Calculated properties

With r2SCAN+rVV10, we obtain for Tl₂PuSnTe₄ (P2/m) an average QTAIM atomic volume of Tl of 31.4 Å3, an average QTAIM atomic volume of Pu of 23.0 Å3, an average QTAIM atomic volume of Sn of 24.8 Å3 and an average QTAIM atomic volume of Te of 40.5 Å3.
With r2SCAN, we obtain for Au₈In₂Ge (Immm) a D(EF) with spin-orbit interaction of 0.35 per eV per atom.
Calculations on Ba₃CaPt₂O₉ (P3̄m1) with r2SCAN yield a shortest Pt–O bond length of 1.93 Å, a shortest Ca–O bond length of 2.23 Å and a shortest Ba–O bond length of 2.90 Å.
With HSE06, we obtain for KNa₂TiF₆ (P1) a calculated VBM–CBM gap of 3.40 eV.
Calculations on defect stannite ZnGa₂S₄ with r2SCAN yield a r2SCAN-calculated gap in the absence of spin-orbit effects of 2.49 eV.
Calculations on TmCuAs2 (P4/nmm) with r2SCAN yield a real part of the dielectric function at 633 nm of 2.8 and an Im(ε) at 633 nm of 13.
Calculations on Ca₆Ag₅Bi (Immm) with r2SCAN yield an interband ε2 at 3 eV of 5.4 and an interband ε2 at 5 eV of 3.6.
With r2SCAN, we obtain for Ni6SnTeSe (I4mm) a d(log moment)/d(log volume) of 4.85 and a bulk modulus of elasticity of 129 GPa.
Calculations on Rb₂USi₄O₁₂ (P1̄) with r2SCAN yield a shortest Si–O bond length of 1.58 Å, a shortest U–O bond length of 1.82 Å and a shortest Rb–O bond length of 2.94 Å.
With r2SCAN, we obtain for LaPt₃In₃ (P6₃/m) an average QTAIM atomic volume of La of 20.8 Å3, an average QTAIM atomic volume of Pt of 24.4 Å3 and an average QTAIM atomic volume of In of 22.6 Å3.
With r2SCAN, we obtain for TaNbW (Cmcm) a D(EF) with spin-orbit interaction of 0.94 per eV per atom and a cohesive energy per atom with spin-orbit coupling (SOC) of 7.20 eV per atom.
With r2SCAN, we obtain for UTcNi₂ (P4/mmm) an unscreened free-electron (Drude) plasma energy of 4.44 eV, a lowest bare plasma energy over all polarisations of 4.34 eV, a lowest plasmon excitation energy of 15.64 eV, a solar absorptance of an opaque sample of 40 %, a visible light transmittance of a 10 nm film of 12 % and a bandwidth of hyperbolic dispersion of 0.00 eV.
With HSE06, we obtain for MgGa₂Br₂Cl₆ (P3̄) a calculated VBM–CBM gap of 4.59 eV.
With r2SCAN, we obtain for Y2Au3Si2 (C2/m) a colour parameter L* of 77, an a* value of 1, a b* (CIELAB color) of 0.00 and a CIE 1976 a,b chroma of 1.
With HSE06, we obtain for CsAgC₂ (P4₂/mmc) a calculated direct band gap of 3.46 eV and a calculated band-gap energy (incl. SOC) of 3.44 eV.
With r2SCAN+rVV10, we obtain for La₆SeBr₈ (R3̄) a mean Bader charge on lanthanum atoms of 1.46 e, a mean Bader charge on selenium atoms of -1.78 e and a mean Bader charge on bromine atoms of -0.87 e.
With r2SCAN+rVV10 shifted to the HSE06 gap, we obtain for C11H10Cl2N2O9 (P21212) an index of refraction for a-polarized light (589 nm) of 1.75, a real part of the refractive index for E ∥ b at 589 nm of 1.72 and a refractive index at 589 nm for light polarized along c of 1.78.
Calculations on Cs3HF2 (P-3m1) with r2SCAN+rVV10 yield an electron DOS effective mass of 0.57 m0, a conduction-band effective DOS at room temperature of 1.1e+19 per cm³, an energy difference between the first and second conduction bands of 0.77 eV, a mh of 16 m0, a valence band DOS mass of 16 m0 and an effective density of states in the valence band at room temperature of 1.6e+21 per cm³.
Calculations on Cs₃Hg₂PaSe₆ (C2/m) with r2SCAN+rVV10 yield an average QTAIM atomic volume of Cs of 37.6 Å3, an average QTAIM atomic volume of Hg of 27.7 Å3, an average QTAIM atomic volume of Pa of 20.4 Å3 and an average QTAIM atomic volume of Se of 36.2 Å3.
Calculations on CaLaMn₂O₆ (P2₁/m) with r2SCAN+U yield a principal EFG component Vzz at the Ca site of -3.01 ×10²¹ V/m², a Ca-site field-gradient asymmetry parameter of 0.35, a magnitude of the Ca quadrupole coupling constant of 2.96 MHz, a Ca NQR frequency ν_NQR (highest line) of 0.628 MHz, a principal EFG component Vzz at the La site of 5.10 ×10²¹ V/m² and a La-site field-gradient asymmetry parameter of 0.64.
With r2SCAN, we obtain for Mg₁₄GaSb (P6̄m2) a principal EFG component Vzz at the Ga site of 0.05 ×10²¹ V/m², a Ga-site field-gradient asymmetry parameter of 0.00, a magnitude of the Ga quadrupole coupling constant of 0.206 MHz, a Ga NQR frequency ν_NQR (highest line) of 0.103 MHz, a principal EFG component Vzz at the Sb site of 8.06 ×10²¹ V/m² and a Sb-site field-gradient asymmetry parameter of 0.00.
With r2SCAN+rVV10, we obtain for AuCrTe₂ (R3̄m) a Néel temperature of 104 K, a magnetic transition temperature (MFA) of 218 K, a Weiss constant θ of 194 K, a magnon bandwidth W of 62 meV, a maximum spin-wave velocity of 2.4 km/s and a minimum spin-wave velocity of 1.7 km/s.
With r2SCAN, we obtain for AlB2-type TbB₂ a shortest B–B distance of 1.91 Å and a shortest Tb–B bond length of 2.73 Å.
Calculations on MgPtAs (F4̄3m) with r2SCAN yield a Pt 5d projected DOS at the Fermi level (states/eV per Pt atom) of 0.37, an As 4s projected DOS at the Fermi level (states/eV per As atom) of 0.020 and an As 4p projected DOS at the Fermi level (states/eV per As atom) of 0.69.